Simulation summary

According to ωB97M-V/SMD//B3LYP-D4 with no outer waters, aqueous [Fe(NH3)2(H2O)4]³⁺ (octahedral, sextet) has a HOMO energy level (E_HOMO) of -11.776 eV, a lowest unoccupied molecular orbital (LUMO) energy (state may be diffuse) of -2.397 eV, an implicit solvation energy of -1901.0 kJ mol⁻¹ and a total dipole moment (COM origin) of 2.96 D.
At the HSE06 on r²SCAN geometries level, an O atom (bonded to 3 In and 1 Ga; 3.69 Å from the defect) at interstitial H (charge +1; as a hydroxyl; nearest metals Ga at 2.5 Å, In at 2.6 Å, In at 2.7 Å, In at 2.9 Å and Ga at 2.9 Å) in amorphous InGaZnO4 (remark: such values missed their lab check; a learned potential made the glass; includes a lasting rearrangement of the glass) shows a C_Q(¹⁷O) of 2.78 MHz.
According to RPBE, C at an interstitial position in the asymmetric Σ33 interface between (-2 -13 5)- and (-3 -3 2)-faced bcc Mo grains, 33.6° misorientation (site ranked 8 of 76 from the most stable by a learned potential, 0.72 solute atoms per nm²) (remark: not checked against measurements) has an impurity segregation energy from the most stable site in the molybdenum bulk (negative if the impurity is bound) of -1.58 eV.
At the PBEsol level, the [010]-oriented step edge on the (100) face of Cu in #225 (unreconstructed, one layer high) (remark: the same calculation in r2SCAN+rVV10 missed its lab check) shows a step energy anisotropy β(this step)/β(step ∥ [011]) of 1.36 and an E_step per unit length (extrapolated to L → ∞ from terrace widths L = 5.4–12.5 Å) of 85.9 meV/Å.
According to r²SCAN+rVV10, initially clean, siloxane-capped alpha-quartz SiO2(0001) after adsorption of 0.7 × 10¹⁴ HBr molecules/cm² (1.44 nm² cell) (remark: a rebuilt layer, which a real surface needn't reach) has an average Bader charge, before surface modification, on surface Si atoms that receive 1 added Br of 3.35 e, a mean Bader charge of surface Si bonded to 1 added Br, after modification of 3.25 e, an initial mean bond distance to back-bonded O neighbors, intact bonds, for surface Si that takes up 1 added Br of 1.607 Å and an avg. Si-O back bond length, modified surface, intact bonds, surface Si with 1 added Br of 1.611 Å.
According to r²SCAN-D4//ωB97X-D3(BJ), the reaction CF3SH(g) + e⁻ → CF2SH⁺(g) + F⁻(g) + e⁻ (parent molecule: trifluoromethanethiol) (remark: not checked against measurements) has a thermochemical threshold E_th(0 K) of 9.38 eV.
According to r2SCAN, a C interstitial next to a substitutional C dopant in Si (charge 0, D2d symmetry, local vibrational mode: the highest of 3, mainly a stretch of C-C) (remark: the ground state's spin is unsure) has an E_kin(atom)/E_kin(mode) for the other of the two C atoms in the defect of 0.50, a mode kinetic energy fraction on one of the two defect C atoms of 0.50 and an angle between ⟨100⟩ and the displacement of the other of the two C atoms in the defect of 0 deg.
At the PBE0-D3(BJ)//ωB97X-D3(BJ) level, the reaction SiCl(OSiH3)(g) + e⁻ → Si(OSiH3)⁺(g) + Cl(g) + 2e⁻ (remark: not checked against measurements) shows a thermochemical threshold E_th(0 K) of 10.98 eV.
According to ωB97X-D3(BJ), the transition state of the gas-phase ligand exchange Cu(acac)2 + AlH(CH3)2 → CuH(acac) + Al(acac)(CH3)2 (doublet path, step 1 of 2; acac: acetylacetonate) has an imaginary frequency magnitude of 53 1/cm, a d(Cu–Al) of the additional bond between the reactants of 2.74 Å, a Mayer bond order for the additional inter-reactant Cu-Al bond of 0.16, a total Hirshfeld charge of the reactant 1 fragment of 0.26 e and a total spin population on the atoms of the first reactant of 0.99.
At the scalar-relativistic r²SCAN level, a neutral V atom interacting with a neutral Lu atom in vacuum (lowest electronic state found, spin-unrestricted) shows a net unpaired electron count at an internuclear distance of 0.7 Å of 0.00, a net unpaired electron count at an internuclear distance of 0.8 Å of 2, a net unpaired electron count at an internuclear distance of 0.9 Å of 2, a net unpaired electron count at an internuclear distance of 1 Å of 2, a net unpaired electron count at an internuclear distance of 1.1 Å of 2 and a net unpaired electron count at an internuclear distance of 1.2 Å of 2.
According to transition-state theory on rev-vdW-DF2//r²SCAN+rVV10, the reaction O-H* + MoF6 → O-MoF5* + HF on β-Si3N4(0001) surface with OH and NH densities of 6.0 and 6.0 nm⁻², respectively (1.50 nm² cell, gas at 10 Pa) (remark: this method missed its lab check on sticking probabilities; includes a surface proton's move; the slab has a lower form) has an Arrhenius parameter E_a for the rate constant from the adsorbed state at 250 °C of 0.91 eV and a lg(k/s⁻¹) for the reaction starting from the adsorbed state, 250 °C of 4.3.
According to transition-state theory on optB88-vdW//r²SCAN+rVV10, tricarbonyl(1,3-cyclohexadiene)ruthenium adsorbed on a full inhibitor layer of acetic acid (bound by AcOH → C2H3O2* + ½ H2; 7.6 per nm²) on bare (0001) face of ruthenium (1.57 nm² cell) (remark: not checked against measurements; with estimated vibrations) has a log10 of the rate coefficient for molecular desorption in s⁻¹ at 150 °C of 12.3.